Calculated properties

According to HSE06, the Cl–Zr complex (ClO–ZrAl) in alpha-alumina (R-3c) (charge 0, spin 1, about C1 symmetry, nucleus: Zr with 5 O at 2.11 to 2.31 Å and 1 Cl at 2.35 Å, part of the defect and with the most spin) (remark: hardly checked against measurements for such a metal; the ground state is unsure; much of the isotropic part may be the PAW potential's error; the isotropic part is numerically unsure by about 3 MHz; the orbital term is left out, and may be large; the isotropic part lacks core polarization) has a ⁹¹Zr hyperfine interaction tensor eigenvalue closest to zero of 79.0 MHz, a ⁹¹Zr principal hyperfine coupling constant of intermediate magnitude of 110 MHz and a largest-magnitude principal value of the ⁹¹Zr hyperfine tensor of 111 MHz.

At the HSE06 level, Sr on Hf's site next to a vacancy of O in HfZrO4 (Pc) (polar orthorhombic phase, Hf and Zr in alternate (001) planes, charge -1, spin 1/2, on the O site with 2 Hf and 1 Zr at a mean 2.11 Å, about C1 symmetry, nucleus: Zr with 6 O at 2.03 to 2.24 Å, with the most spin) (remark: the isotropic part is numerically unsure by about 3 MHz; the isotropic part lacks core polarization) shows a ⁹¹Zr hyperfine interaction tensor eigenvalue closest to zero of -88.6 MHz, a ⁹¹Zr principal hyperfine coupling constant of intermediate magnitude of -94.9 MHz and a largest-magnitude principal value of the ⁹¹Zr hyperfine tensor of -136 MHz.